Calculated properties

## the reaction Ir(C2H4)2(acac)* → Ir(C2H4)2* + acac* on Ir(111), acac: acetylacetonate
rev-vdW-DF2 results
remark: it probably has a faster way to split; DFT didn't follow the whole path
stretched Ir-O bond length in the TS geometry (bond breaking): 2.61 Å
ν_imag of the transition state (magnitude, slab frozen): 35 cm^-1
net Bader charge of the adsorbate at the transition state: -0.27 e
ZPE correction to the forward barrier: -0.06 eV

## a-InGaZnO (In:Ga:Zn = 3:1:1), O atom (bonded to 2 In and 2 Zn; to 1 In and 2 Zn without the defect; 3.28 Å from the defect) at an O vacancy (charge +2; the missing O was bonded to 4 In; nearest metals In at 2.3 Å, In at 2.4 Å, In at 2.5 Å, In at 2.6 Å and In at 3.6 Å)
DFT (r2SCAN) results
remark: such values missed their lab check; a learned potential made the glass; the sign means little, as η is near 1
electric quadrupole coupling constant C_Q of the O-17 nucleus: 2.94 MHz
EFG asymmetry parameter η: 0.94

## a-InGaZnO (In:Ga:Zn = 5:1:3), In atom (bonded to 5 O; 2.56 Å from the defect) at interstitial H (charge +1; as a hydroxyl; nearest metals In at 2.5 Å, In at 2.6 Å, In at 2.7 Å, In at 2.7 Å and In at 3.0 Å)
DFT (r2SCAN) results
remark: such values missed their lab check, which had only other elements; a learned potential made the glass
quadrupole coupling constant C_Q of ¹¹⁵In: -359 MHz
EFG asymmetry parameter η: 0.23

## Ge-doped monoclinic Hf0.5Zr0.5O2 (P21/c) with 6.25% of cation sites substituted, clamped to the polar phase's (111) plane at -1% biaxial strain, in its own lowest orientation, one quasi-random Hf15Zr15Ge2O64 cell
r2SCAN+rVV10 results
remark: not checked against measurements; the monoclinic phase is strongly distorted
energy referenced to the polar Pca21 film: -1.2 meV per formula unit

## pristine TiN(100), reaction Ru(tmm)(CO)3 → Ru(tmm)(CO)2* + CO* (Ru(tmm)(CO)3 = tricarbonyl(trimethylenemethane)ruthenium) at a full inhibitor layer of trichloro(propyl)silane (bound by Si(nPr)Cl3 → SiC3H7Cl2* + Cl*; 1.7 per nm²), less one molecule per cell,, 1.78 nm² cell
r2SCAN+rVV10 results
remark: not checked against measurements; from a constrained structure, not a true saddle; its electronic state is in doubt
transition-state level, with the zero of energy at the separated reactants: -0.32 eV
activation barrier relative to the adsorbed state: 0.96 eV
ΔETS = ETS(with inhibitor) − ETS(without inhibitor), best site on each surface: 0.45 eV

## a-InGaZnO (In:Ga:Zn = 4:1:1), O atom (bonded to 2 In and 1 Ga at 1.82 to 2.34 Å), defect-free, quenched sample 3
r2SCAN with semicore states results
remark: such values missed their lab check; a learned potential made the glass
electric quadrupole coupling constant C_Q of the O-17 nucleus: -3.84 MHz

## gaseous Pt(PF3)3, name: tris(trifluorophosphine)platinum
ωB97X-D3(BJ) results
distance between the central Pt atom and a coordinating P atom: 2.216 Å
P–Pt–P angle: 120 degrees

## gas-phase dissociative electron attachment e⁻ + Se(NMe2) → Se + NMe2⁻
ωB97M-V//ωB97X-D3(BJ) results
remark: not checked against measurements
thermochemical onset at 0 K: 1.99 eV

## V_Al on the La-terminated C15 Al2La(331) surface, ideal cut, lowest-energy termination
DFT (r2SCAN) results
remark: this method missed its lab check on pure metals' adatoms; uses lower magnetic states in which it wasn't relaxed; this ideal face wouldn't be stable in equilibrium
migration barrier along [-110]: 1.09 eV
activation energy for diffusion along [-110] (formation + migration), stoichiometric crystal at 300 °C: 1.65 eV
migration energy in the [-110] direction referenced to the lowest metastable state on the path: 0.80 eV

## tetragonal perovskite lead titanate, Si_{i}
r2SCAN with HSE06 band edges results
remark: a lower state may be missing; a further charge may be stable
maximum stable charge state: 4 e
lowest stable charge state q: 3 e

## product complex for the gas-phase ligand-exchange reaction InCl3 + Si2H6 → InHCl2 + SiH3SiH2Cl, singlet
ωB97X-D3(BJ) results
scissile In–Cl bond distance: 2.69 Å
Mayer bond order of the reaction's scissile In–Cl bond: 0.31
scissile Si–H bond distance: 4.92 Å
Mayer bond order of the reaction's scissile Si–H bond: 0.00
In-H internuclear distance for the bond formed in going from reactants to products: 1.69 Å
Mayer bond order of the In–H bond formed in the reaction: 0.95

## interstitial Ru in amorphous W50Si20N30, relaxed from the largest voids, mean over sites
DFT (r2SCAN) results
remark: a learned potential made the glass
Bader charge of Ru at its equilibrium site: -0.46 e
V_Bader(Ru) at the energy minimum: 15.4 Å^3
m_Ru at the local minimum: 0.0 μ_B
separation of the ruthenium atom from its closest neighbor in the relaxed state: 2.14 Å

## an extra Mo atom in amorphous Zn2SiO4, charge +1, Fermi level at mid-gap, mean over cells' lowest sites
r2SCAN+rVV10 on r2SCAN geometries results
remark: not checked against measurements; a learned potential made the glass; an electronic state is unsure
solution energy relative to bulk Mo: 0.82 eV
dissolution energy with respect to a free Mo atom: -5.17 eV

## monoclinic HfO2 [P21/c], interstitial Li, charge 0, spin 1/2, about C1 symmetry, nucleus: Hf with 7 O at 2.05 to 2.26 Å, 5.62 Å from the atom with the most spin
DD-PBE0 on HSE06 geometries results
remark: hardly checked against measurements for such a metal; this charge is never the stable one; the orbital term is left out, and may be large; the isotropic part lacks core polarization
isotropic hyperfine coupling constant of ¹⁷⁷Hf: 17.4 MHz
¹⁷⁷Hf anisotropic hyperfine parameter b (A∥ = a + 2b): -0.43 MHz

## splitting of surface-bound Si2H6 into surface-bound SiH3SiH2 and one hydrogen adatom on the Si termination of C54-TiSi2(111) precovered with N(CH3)2 at an areal density of 3.7 nm⁻², 1.36 nm² cell
harmonic transition-state theory on r2SCAN+rVV10//rev-vdW-DF2 results
remark: the same calculation in rev-vdW-DF2 missed its lab check on clean surfaces' barriers; the layer rearranges into a higher form than its reference, and a lower one may exist; the barrier may be far too high, as the top wasn't joined to the reactant; no saddle, as the path falls straight to the products
common logarithm of the rate constant of the back reaction in s⁻¹ per site, at 300 °C and unit coverages: 1.7
log10 of the reactive sticking coefficient at 300 °C, neglecting site blocking by the layer: -9.2

## HCl-covered GaN(10-10) (2.0 HCl/nm², initially bare), reaction HCl(g) → HCl(surface, split or whole), 0.99 nm² cell
r2SCAN+rVV10 results
remark: not checked against measurements
avg. reaction energy, zero to current coverage: -3.35 eV
incremental reaction energy, averaged from 1.0 per nm² up to this coverage: -3.54 eV

## RhMoP [Pnma], r2SCAN structure, axes b < a < c
LAK + Boltzmann transport with a constant mean free path results
remark: not checked against measurements
orbital contribution to the transverse MR ratio (3-axis avg., B·λ = 100 T·nm): 2.3 %
orbital contribution to the transverse MR ratio (3-axis avg., B·λ = 1000 T·nm): 71 %
longitudinal orbital magnetoresistance Δρ/ρ at Bℓ = 100 T nm, averaged over three axes: 0.91 %
longitudinal orbital magnetoresistance Δρ/ρ at Bℓ = 1000 T nm, averaged over three axes: 21 %

## polar orthorhombic (Pca21) Hf0.5Zr0.5O2 with Ca on 3.12% of the cation sites and compensating vacancies on 1.56% of the O sites, clamped to the polar phase's (111) plane at +2% biaxial strain, in its own lowest orientation, one quasi-random Zr16Hf15CaO63 cell
DFT (LDA) results
remark: not checked against measurements
energy referenced to the polar Pca21 film: 0.0 meV per formula unit

## gas-phase reaction MnI(CO)2⁻ → Mn(CO)2⁻ + I
ωB97M-V//ωB97X-D3(BJ) results
remark: not checked against measurements; spin-contaminated; a ground state's spin is unsure
ΔE_diss(0 K): 4.22 eV

## gallium arsenide [F-43m], interstitial H at the antiphase boundary on (110), after sliding sideways from the ideal structure, charge +1
r2SCAN (VASP) results
Q_Bader(H), lowest-energy fault site: -0.4 e
distance from H to its nearest Ga neighbour at the most energetically favourable site in the fault: 1.657 Å
QTAIM charge of H at a site remote from the fault: -0.3 e
shortest nearest-neighbour distance d(H–As) at a site remote from the fault: 1.539 Å

## Si–Ge oxidation reaction between HO2⁻ and the SiH(GeH3)(OH)–GeH3 molecular cluster model of SiGe in aqueous solution, 3 further explicit waters, etchant at 1 mol/L, multistep oxidation
ωB97M-V/C-PCM//B3LYP-D4 results
remark: this method missed its lab check
Gibbs energy change ΔG for forming the prereaction complex from the separated reactants at 25 °C: -21.0 kJ mol⁻¹
first transition-state free energy referenced to the reactants at infinite separation (silicon–oxygen bond formation, 25 °C): 14.8 kJ mol⁻¹
G(adduct intermediate) − G(separated reactants) at 25 °C: -19.0 kJ mol⁻¹
ΔG‡ of TS2 measured from the separated reactants at 25 °C (Ge–O formation with Si–Ge and O–O scission and H transfer): 2.7 kJ mol⁻¹
relative Gibbs energy of the post-reaction complex (25 °C, separated reactants as zero): -462.6 kJ mol⁻¹

## wurtzite AlN doped with 8.33% In on the cation sites, with the dopants aligned in continuous columns along the c axis, stress-free, Al44In4N48 cell
DFT-PBEsol results
remark: the same calculation in HSE06 missed its lab check
calculated electronic band gap (counting any defect levels): 3.45 eV

## anatase TiO2 with 1 Hf for Ti in 8 formula units, (001) film at -2% biaxial strain, space group P-4, the ideal anatase cell's axes a ≤ b
DFT (LDA) results
remark: the same calculation in PBEsol on the r2SCAN+rVV10 structure missed its lab check
electronic contribution to the permittivity along a: 6.46
ε∞ along b: 6.46
optical permittivity ε∞ along c: 5.80

## Ge-Sn bond breaking by F⁻(aq) in GeSn modeled as a GeH2(OH)-SnH3 cluster, 3 further explicit waters, etchant at 1 mol/L, direct path with no adduct
B3LYP-D4/C-PCM results
remark: this method missed its lab check
Gibbs free energy rise ΔG (25 °C, between the two barrier-defining points of ωB97M-V): 138.1 kJ mol⁻¹

## gas-phase ion-pair formation e⁻ + ZnMe(dmae) → ZnMe⁻ + dmae⁺ (rearranged) + e⁻, dmae: 2-dimethylaminoethoxo
ωB97M-V//ωB97X-D3(BJ) results
remark: not checked against measurements
thermochemical onset at 0 K: 8.23 eV

## gas-phase dissociation SiMe3(NH2) → SiMe2(NH2) + CH3
B2GP-PLYP-D3(BJ)//ωB97X-D3(BJ) results
remark: not checked against measurements
BDE(0 K): 3.80 eV

## amorphous ternary oxide containing indium and zinc in a mole ratio of 1 to 2, O atom (bonded to 4 Zn; 3.07 Å from the defect) at interstitial H (charge -1; as a hydroxyl; nearest metals In at 2.6 Å, Zn at 2.7 Å, In at 2.8 Å, Zn at 2.8 Å and Zn at 2.9 Å)
LAK on r2SCAN geometries results
remark: such values missed their lab check; a learned potential made the glass; metals trap two of the electrons, and in HSE06 such forms are almost never as stable as charge +1; includes a lasting rearrangement of the glass
electric quadrupole coupling constant C_Q of the O-17 nucleus: 2.19 MHz

## pristine RuAl(110), surface Ru atom (bonded to 6 Al and 4 Ru, and to Mo of the adsorbate; 0.2 Å below the adsorbate-free surface's top heavy atom) beside reacted MoF6 (split into F5Mo (on Al and Ru) and F (on Al and Ru)), coverage 1.00 per nm²
RPBE ΔSCF on r2SCAN+rVV10 geometries results
remark: its lab check passed, but had no case like this; its calibration, in a metal, may not carry over; other products may be lower
Ru 3d5/2 core-level binding energy relative to EF (calibrated against one experimental peak): 279.49 eV

## wurtzite Ga0.75Sc0.25N with B on 2.08% of the cation sites, stress-free, one quasi-random Ga35Sc12BN48 cell
r2SCAN+rVV10 results
remark: this method missed its lab check
ion-clamped dielectric constant perpendicular to c: 5.70
ε∞ (E ∥ c): 5.86

## Gd-doped polar orthorhombic ZrO2 (Pca2₁) with Gd on 6.25% of cation sites and charge-compensating vacancies on 1.56% of O sites, (001) film at -1% biaxial strain, one quasi-random Zr30Gd2O63 cell, uniform polarization reversal with oxygen crossing the cation planes, through Pbcm
r2SCAN+rVV10 results
mean anion displacement between the two polarization states, relative to the cations: 0.738 Å
Z* of an anion averaged over its travel: -1.98 e

## solid AsCl3, molecular crystal, space group P212121, 4 formula units per primitive cell
r2SCAN+rVV10//rev-vdW-DF2 results
remark: the same calculation in rev-vdW-DF2 missed its lab check on differences between like compounds; melting and decomposition are ignored
log10 vapour pressure (Pa) at -75 °C: -0.9
log10 vapour pressure (Pa) at -25 °C: 2.0
log10 vapour pressure (Pa) at 25 °C: 4.0
subl. temp. (VP = 1 mmHg): 250 K

## 2H-WSe2 (space group P63/mmc) with Nb replacing 2% of the W atoms (3.2×10²⁰ cm⁻³), bulk layered crystal, periodic array of neutral dopants, at the undoped r2SCAN+rVV10 lattice, no spin-orbit coupling
TASK on r2SCAN+rVV10 geometries results
remark: the same calculation in HSE06 missed its lab check
optical effective mass of the undoped host at the same hole concentration in the rigid-band approximation: 0.819 m_0
unscreened plasma energy Ep for an equal density of holes in the frozen band structure of the undoped crystal: 0.737 eV